Calculations on an N dangling bond (backed by three Ga) with added H near the interface of Al2O3 on GaN(0001) (1.2 Å into the GaN from interface 2, the N face, (000-1), of GaN against Al2O3) with r²SCAN (remark: one site in one model; a lower structure may be missing; not checked against measurements) yield a binding energy (positive if bound) relative to interstitial H 5.1 Å into the GaN (Fermi level at the VBM of GaN) of 2.23 eV, a binding energy (positive if bound) relative to interstitial H 5.1 Å into the GaN (Fermi level at mid-gap of GaN) of 2.98 eV and a binding energy (positive if bound) relative to interstitial H 5.1 Å into the GaN (Fermi level at the CBM of GaN) of 2.75 eV.
Calculations on the Fe–Tc pair (neutral atoms, isolated) (lowest electronic state found, spin-unrestricted) with scalar-relativistic Hartree-Fock (remark: unlike r2SCAN's) yield a net unpaired electron count at an internuclear distance of 0.6 Å of 5, a net unpaired electron count at an internuclear distance of 1 Å of 1, a net unpaired electron count at an internuclear distance of 1.1 Å of 1, a net unpaired electron count at an internuclear distance of 1.2 Å of 1, a net unpaired electron count at an internuclear distance of 1.3 Å of 1 and a net unpaired electron count at an internuclear distance of 1.6 Å of 1.
With DD-PBE0 on r2SCAN geometries, we obtain for an extra Ru atom in amorphous Si2N2O (charge +1, Fermi level at mid-gap, mean over cells' lowest sites) (remark: not checked against measurements; a learned potential made the glass; the guest binds to a flaw of the glass in some cells; the glass settled further in some cells) a solution energy relative to a free Ru atom of -2.14 eV.
With rev-vdW-DF2, we obtain for the reaction SiCl2CH3* → SiClCH3* + Cl* on Ir(111) a silicon-chlorine distance in the activated complex (bond being broken) of 2.50 Å, an absolute value of the transition-state imaginary frequency, frozen slab of 69 cm^-1, a transition-state net Bader charge of the adsorbate of 0.49 e and a zero-point energy correction to the forward activation energy of -0.01 eV.
With r²SCAN, we obtain for B on Si's site next to interstitial Li in alpha-quartz SiO2 (P3221) (charge 0, C1 but nearly C2 symmetry, atom: the defect's B, with 4 O and 1 Li as neighbours) a highest single-atom vibrational wavenumber with all other atoms frozen of 917 cm^-1, a middle principal Einstein frequency of the atom with the rest of the lattice held fixed of 831 cm^-1 and an Einstein-oscillator wavenumber ν̃_E for one atom vibrating along its axis of smallest force constant in an otherwise rigid lattice of 730 cm^-1.
With TASK, we obtain for cubic Li2AuGa (F-43m) (remark: not checked against measurements) a resistivity–mean free path product, constant-λ approximation of 9.03 ×10⁻¹⁶ Ω m².
With PBEsol, we obtain for polar orthorhombic (Pca21) ZrO2 with Ge on 6.25% of the cation sites ((111) film at -2% biaxial strain, one quasi-random Zr30Ge2O64 cell, single domain, axis 1 the long one and 3 along the polarization as counted from fluorite) (remark: not checked against measurements) a piezoelectric charge constant d33,f of a clamped film, perpendicular to the film plane of -13.67 pm/V.
Calculations on the reaction Ru(CH3)Cp(CO)2* → Ru(CH2)Cp(CO)2* + H* on Ru(0001) with RPBE//rev-vdW-DF2 (remark: it probably has a faster way to split) yield a barrier height from the adsorbed reactant to the transition state of 0.40 eV and an ETS − E(gas-phase reactant) of -0.02 eV.
With r2SCAN+rVV10, we obtain for a C atom (bonded to 2 C and N) of intact adsorbed aniline on half-monolayer (2×1) phase of O in triply coordinated sites on Mo(110) (coverage 0.89 per nm²) a C-C bond length (min) of 1.39 Å, a max. C-C bond distance of 1.40 Å, a C–N bond length of 1.44 Å and a height along the surface normal, measured from the adsorbate-free slab's topmost heavy atom of 2.0 Å.
With r²SCAN, we obtain for a Si dangling bond (backed by two N and one O) near the interface of Si4O5N2 on Si(001) (4.1 Å into the amorphous Si4O5N2 from interface 1, total charge 0, reaction: Si-H + HF → Si-F + H2) (remark: one path at one site in one model; an end point may not be fully relaxed; more than one step, with one saddle converged; not checked against measurements) an energy of the activated complex (ref. charge-neutral passivated site alone and free HF) of 0.67 eV.
With LAK on r2SCAN geometries, we obtain for a Ga atom (with a share of the trapped electrons; neighbours O at 1.89, 1.90 and 1.92 Å; nearest metal Ga at 2.50 Å; 1.72 Å from the defect) at an O vacancy (charge 0; the missing O was bonded to 3 Ga; nearest metals Ga at 1.5 Å, Ga at 1.7 Å, Ga at 2.5 Å, In at 3.0 Å and Ga at 3.3 Å) in In-Ga-O in the amorphous phase (In:Ga at. ratio 1:1) (remark: such values missed their lab check; a learned potential made the glass) a ⁷¹Ga quadrupolar coupling constant C_Q of 15.0 MHz and an EFG asymmetry parameter η of 0.81.
With HSE06, we obtain for O_i in amorphous Ga2O3 (at a site where it rests at charge 0 as a peroxide ion, with O bonded to Ga at 1.89 Å, Ga at 2.02 Å, and O bonded to Ga at 1.88 Å, Ga at 2.05 Å) (remark: a learned potential made the glass; not checked against measurements, and a related check on crystals missed; one site in one model) a transition level (0/−2) above Ev of 1.72 eV.
With r²SCAN, we obtain for the (Al_Si–V_N) defect complex in β-silicon nitride (in its lowest form at each charge) (remark: not checked against measurements) a relaxation volume at charge -1, Fermi level at the top of the valence band of 2.0 Å³ and a ΔV_rel (q = -1, EF = EC) of -0.3 Å³.
With r2SCAN-D4//ωB97X-D3(BJ), we obtain for the gas-phase dissociative ionization e⁻ + CHClBrI → CHClI + Br⁺ + 2 e⁻ a 0 K thermochemical threshold energy of 14.16 eV.
Calculations on the reaction H* + H* → H2(g) (recombinative desorption) at the two atoms of one dimer (Si-H and Si-H) on H-covered Si(001)-2×1, with one Ge atom in the nearest like top site that isn't bonded to the site (2.36 nm² cell) with r2SCAN+rVV10 yield an E_ZPE(TS) − E_ZPE(initial state) of -0.10 eV and a zero-point correction to ΔE_rxn, to the separated products of -0.16 eV.
Calculations on the gas-phase dissociative electron attachment e⁻ + Rh(iPr-amd) → Rh⁻ + iPr-amd (iPr-amd: N,N'-diisopropylacetamidinato) with ωB97M-V//ωB97X-D3(BJ) (remark: not checked against measurements; a ground state's spin is unsure; spin-contaminated; an atom's spin-orbit lowering may be too small) yield a 0 K thermochemical threshold energy of 2.15 eV.
With HSE06 ΔSCF on r2SCAN geometries, we obtain for an O atom (neighbours Ga at 1.90 Å (which has 4 O), Ga at 1.95 Å (4 O), Ga at 1.98 Å (4 O); 2.73 Å from the defect) at an O vacancy holding one H (charge -1; as H on metal; the missing O was bonded to 1 Ga and 3 Zn; nearest metals Zn at 2.0 Å, Ga at 2.2 Å, Zn at 2.5 Å, Zn at 2.5 Å and Zn at 2.7 Å) in amorphous InGaZnO4 of low density (5.53 g/cm³) (remark: not checked against measurements; a learned potential made the glass; it may ionize in a larger cell; metals trap two of the electrons, and in HSE06 such forms are almost never as stable as charge +1; without the cell's charged background, about 0.2 eV higher per unit of positive charge) a ΔEB(O 1s) with respect to the pristine-film O average of 0.65 eV.
Calculations on F_O in m-zirconia (charge 0, spin 1/2, on the O site with 3 Zr at a mean 2.09 Å, about C1 symmetry, nucleus: Zr with 7 O at 2.07 to 2.29 Å, 3.32 Å from the atom with the most spin) with DD-PBE0 on HSE06 geometries yield an atomic spin population (Voronoi partitioning) of 0.066 electrons.
Calculations on the gas-phase protolysis Nb((CH3)3CN)(N(CH3)2)3 + HCl → Nb((CH3)3CN)(N(CH3)2)2Cl + HN(CH3)2 with ωB97X-D3(BJ) yield a r(Nb–N) of the reacting bond in the first reactant of 2.00 Å, a Mayer bond order of the reacting Nb-N bond in the first reactant of 0.85, a Hirshfeld atomic charge on niobium in reactant 1 of 0.78 e, a second reactant's reacting H–Cl bond length of 1.28 Å and a H-Cl Mayer BO (reacting bond, reactant 2) of 0.99.
Calculations on Cu_Al in α-alumina (neutral, 2 unpaired electrons, averaged over directions) with r2SCAN + T-matrix and Boltzmann transport (remark: this method missed its lab check; leaves out scattering by the defect's spin or reorientation) yield a phononic thermal conductivity at 300 K with 1 × 10¹⁷ defects per cubic centimeter of 39.5 W m-1 K-1, a phonon heat conductivity for 1 × 10¹⁸ defects per cubic centimetre at 300 K of 39.5 W m-1 K-1, a κ_lat(300 K) at a defect concentration of 1×10¹⁹ cm⁻³ of 38.9 W m-1 K-1, a lattice thermal conductivity at 300 K for a defect concentration of 1 × 10²⁰ cm⁻³ of 34.6 W m-1 K-1 and a lattice thermal conductivity at 300 K for a defect concentration of 1 × 10²¹ cm⁻³ of 22.4 W m-1 K-1.
Calculations on CuCl + N2O → CuOCl + N2 (O transfer, gas phase) with transition-state theory with Eckart tunneling on PBE0-D3(BJ)//ωB97X-D3(BJ) (remark: the same calculation in ωB97M-V missed its lab check on rates; spin-contaminated; needs a change of spin, so may be far slower) yield a base-10 logarithm of the bimolecular rate constant in cm³ molecule⁻¹ s⁻¹ for the singlet path at 100 °C in the high-pressure limit of -25.9, a base-10 logarithm of the bimolecular rate constant in cm³ molecule⁻¹ s⁻¹ for the singlet path at 200 °C in the high-pressure limit of -23.0, a base-10 logarithm of the bimolecular rate constant in cm³ molecule⁻¹ s⁻¹ for the singlet path at 300 °C in the high-pressure limit of -21.0 and a base-10 logarithm of the bimolecular rate constant in cm³ molecule⁻¹ s⁻¹ for the singlet path at 400 °C in the high-pressure limit of -19.6.
With r2SCAN+rVV10, we obtain for the reaction Si-O + H2O → Si-OH + H-O of one molecule with one Si-O bond in MgSiO3 glass (at one 1.62 Å bond picked as typical, with the attacked Si bonded to 4 O, and the leaving O to 1 Si and 2 Mg at angles of 98° and 130° to the bond) (remark: a learned potential made the glass; the attacked bond doesn't fully break) a calculated HOMO–LUMO gap of the transition-state cell at Γ of 4.52 eV and a calculated cell bandgap at the Γ point after the reaction of 4.47 eV.
Calculations on interstitial Co in HfO2 (Pca21) with DD-RSH-CAM (remark: this charge state isn't settled) yield a nearest-neighbor Co-O distance (charge state +5) of 1.80 Å, a nearest-neighbor Co-O distance (charge state +4) of 1.83 Å, a nearest-neighbor Co-O distance (charge state +3) of 1.83 Å, a nearest-neighbor Co-O distance (charge state +2) of 1.90 Å, a nearest-neighbor Co-O distance (charge state +1) of 1.95 Å and a nearest-neighbor Co-O distance (charge state 0) of 1.95 Å.
With ωB97X-D3(BJ), we obtain for the product complex of the gas-phase ligand exchange Cu(acac)2 + Zn(C2H5)2 → Cu(C2H5)(acac) + Zn(C2H5)(acac) (doublet; acac: acetylacetonate) a Zn–O distance (bond formed in the reaction) of 2.03 Å and a Mayer bond order for the zinc–oxygen bond established in the course of the reaction of 0.72.
With HSE06 on r2SCAN+rVV10 geometries, we obtain for vacancy-compensated Ca-doped HfO2 in the antipolar Pbca structure, 3.12% Ca on cation sites, 1.56% V_O on O sites (clamped to the polar phase's (001) plane at 0% biaxial strain, in its own lowest orientation, one quasi-random Hf31CaO63 cell) (remark: not checked against measurements) a calculated electronic band gap (counting any defect levels) of 5.45 eV.
Calculations on a Zn atom (with a share of the trapped electrons; neighbours O at 1.88, 2.04 and 2.25 Å; nearest metal In at 2.86 Å; 1.59 Å from the defect) at an O vacancy (charge 0; the missing O was bonded to 2 In and 2 Zn; nearest metals Zn at 1.6 Å, In at 1.9 Å, In at 2.2 Å, Zn at 2.4 Å and In at 3.5 Å) in amorphous mixed oxide of indium, gallium and zinc in the atomic proportions 2:1:1 with r2SCAN ΔSCF (remark: not checked against measurements; a learned potential made the glass) yield a ΔEB(Zn 2p) with respect to the pristine-film Zn average of 0.48 eV.
With optB88-vdW//rev-vdW-DF2, we obtain for *CH2C → *CHC + *H on CO*-precovered Rh(111), 6.0 CO* nm⁻² (1.01 nm² cell) (remark: the same calculation in rev-vdW-DF2 missed its lab check on clean surfaces' barriers) a barrier height from the adsorbed reactant to the transition state of 1.43 eV, a reverse activation barrier from the separately adsorbed products of 0.75 eV and a TS energy shift, covered minus clean surface, gas-referenced of 0.06 eV.
With PBEsol, we obtain for wurtzite GaN with Ca on 8.33% of the cation sites and Hf on 8.33% of the cation sites ((0001) film at 0% biaxial strain, one quasi-random Ga40Ca4Hf4N48 cell) (remark: not checked against measurements) a vL along c at constant D of 6.87 km s⁻¹.
With optB88-vdW//rev-vdW-DF2, we obtain for SiClF3 on Ni-terminated delta-Ni2Si(100) (axes b < a < c) (remark: the same calculation in rev-vdW-DF2 missed its lab check) an adsorption energy E_ads (negative = bound) of -0.55 eV and a formation energy ΔEf with respect to gaseous HF, SiH4, HCl and H2 of -5.37 eV.
Calculations on *CH2N → *CH2 + *N on CoSi2(111) (Si-terminated) with harmonic transition-state theory on r2SCAN+rVV10//rev-vdW-DF2 (remark: the same calculation in rev-vdW-DF2 missed its lab check on barriers) yield a decadic logarithm of the forward rate coefficient in s⁻¹ at 200 °C of -7.2, a decadic logarithm of the forward rate coefficient in s⁻¹ at 300 °C of -3.8 and a decadic logarithm of the forward rate coefficient in s⁻¹ at 400 °C of -1.3.
With rev-vdW-DF2, we obtain for the reaction Mo(N(CH3)2)N* → Mo(N(CH3)2)* + N* on Mo/N-terminated β-Mo2N(001) (remark: this method puts whole depositions too far uphill) a ΔE of reaction with adsorbates at infinite separation of 0.46 eV.
With PBE0-D3(BJ)//ωB97M-V, we obtain for the gas-phase reaction TaH5 + NH3 → TaH4(NH2) + H2 (remark: not checked against measurements; the reactants first form a complex; the barrier from the reactants' complex may be much higher) a HTS − ΣH(separated reactants) at 298 K, one step of -48.9 kJ mol⁻¹.